Computed values

| Crystal | Space group | Theory | Tuned short-range Fock exchange fraction α [%] | Wannier function spread (tuning orbital) [Å²] |
|---|---|---|---|---|
| ordered MgTe0.8S0.2 | I-4m2 | an optimally tuned hybrid (PBE-based) | 45.1 | 2.76 |
| Ag3BiSe3 | R3c | an optimally tuned hybrid (PBE-based) | 25.1 | 3.25 |
| K2AgNbS4 | Fddd | an optimally tuned hybrid (PBE-based) | 26.8 | 2.23 |
| beta-sodium gallate | - | an optimally tuned hybrid (PBE-based) | 30.4 | 0.98 |
| NaYTe4 | P4/nbm | an optimally tuned hybrid (PBE-based) | 29.0 | 3.41 |
| MgZn2Se3 | Cc | an optimally tuned hybrid (PBE-based) | 41.1 | 2.28 |
| ordered Ge0.5Si0.5S2 | I-4 | an optimally tuned hybrid (PBE-based) | 29.8 | 1.95 |
| BiCuO2 | P2_1/m | an optimally tuned hybrid (PBE-based) | 24.1 | 1.27 |